DFT results

HSE06-D3(BJ)//r²SCAN+rVV10 run on a-SiO2 at a surface coverage of 4.1 OH/nm², reaction O-H* + SiMe3(NHSiMe3) → O-SiMe2(NHSiMe3)* + CH4 (first ligand exchange), cell area 1.45 nm² (remark: one patch of a glass that a learned potential made) finished: calculated gap of the thin slab with its surface states (before the step) = 7.32 eV, highest occupied level of the slab (before the step, relative to vacuum) = -9.09 eV, lowest unoccupied level of the slab (before the step, relative to vacuum) = -1.78 eV, calculated gap of the thin slab with its surface states (after the step, with any gaseous product gone) = 5.51 eV, highest occupied level of the slab (after the step, with any gaseous product gone, relative to vacuum) = -6.94 eV, lowest unoccupied level of the slab (after the step, with any gaseous product gone, relative to vacuum) = -1.43 eV
HSE06-D3(BJ)//r²SCAN+rVV10 run on Si(100)(2×1) with two H atoms per dimer (one on each Si), etch step (*Si)2(*SiH)SiH + HCl(g) → (*Si)2SiHCl + *SiH2 (HCl breaking the Si-Si dimer bond; doped with As; As in place of a subsurface Si, two bonds from the site), cell area 1.18 nm² (remark: a state is metallic, and so sensitive to the k-mesh; for very heavy doping, and the dopant's effect is uncertain by about 0.1 eV; its electronic state is in doubt; its k-points omit Γ, so the gap may be too wide) finished: calculated gap of the thin slab with its surface states (with the products adsorbed) = 0.05 eV
HSE06-D3(BJ)//r²SCAN+rVV10 run on amorphous Si3N4 slab bearing 4.3 NH2 and 4.3 NH per square nanometer of surface, etch step (*N)2(*NH)Si(NH2) + HF(g) + HF(g) → (*N)(*NH)SiF(NH2) + *NH + HF(g) (HF breaking the Si-N back bond (to *N), with a second HF as the proton's relay), Si site, reactant r(Si-N) = 1.71, 1.71, 1.81, 1.85 Å, rupture of the 1.81 Å bond, A_cell = 1.16 nm² (remark: its edge-sharing tetrahedra may be unusually reactive; one patch of a glass that a learned potential made; one site of one small amorphous model; the surface is metastable, as it has a lower form) finished: calculated gap of the thin slab with its surface states (after the step, with any gaseous product gone) = 4.34 eV, highest occupied level of the slab (after the step, with any gaseous product gone, relative to vacuum) = -5.29 eV, lowest unoccupied level of the slab (after the step, with any gaseous product gone, relative to vacuum) = -0.95 eV
r²SCAN+rVV10 run on OH-functionalized (0001) surface of 4H-SiC (one Si–OH bond per top Si atom), etch step (*C)3Si(OH) + HF(g) → (*C)3SiF + H2O(g) (HF replacing OH), cell area 0.98 nm² (remark: on the hexagonally stacked one of this polytype's two terraces) finished: calculated gap of the thin slab with its surface states (before the step) = 2.78 eV, calculated gap of the thin slab with its surface states (after the step, with any gaseous product gone) = 2.78 eV